{"formula": "ordered Sn₀.₂₅Si₀.₂₅Ge₀.₅", "sg": "Pm", "xc": "PBE", "lattice parameter a [Å]": 7.252, "cell length b [Å]": 4.167, "c [Å]": 10.19}
{"formula": "Ti2TaAl5", "sg": "P4/mmm", "case": "W substituting for Ta, 1 in 4", "xc": "PBEsol", "lattice parameter a [Å]": 3.897, "c [Å]": 8.247, "average distance from the impurity site to the 12 nearest atoms [Å]": 2.777, "per-atom volume change ΔV/V0 [%]": -0.632}
{"formula": "GaAlAs2", "sg": "P3m1", "xc": "PBEsol", "lattice parameter a [Å]": 4.011, "c [Å]": 19.80}
{"formula": "Sn₂Ge₂SeTe₃", "sg": "Pm", "case": "indium substituting for tin (In_Sn) (8-fold site), 1/8 substitution", "xc": "r2SCAN+rVV10", "lattice parameter a [Å]": 4.639, "cell length b [Å]": 4.184, "c [Å]": 11.84, "average distance from the impurity site to the 8 nearest atoms [Å]": 3.285, "per-atom volume change ΔV/V0 [%]": -0.874}